Compound & Symmetry & System & Functional & Surface energy [J/m²] \\
\hline
Al$_2$GaP$_2$Sb & I-4m2 & (100) facet, 6.0 Å film & PET-OMat-S (machine-learned potential) & 0.68 \\
Ta$_2$SrO$_6$ & P-31m & (11-20) facet, 10.6 Å film & r2SCAN+rVV10 & 1.19 \\
In$_7$Mg$_2$ & P-31m & (0001) facet, 14.4 Å film & r2SCAN meta-GGA & 0.46 \\
Al$_3$Ag$_4$ & R3m & (11-20) facet, 4.4 Å film & PET-OMAD-S (machine-learned potential) & 1.18 \\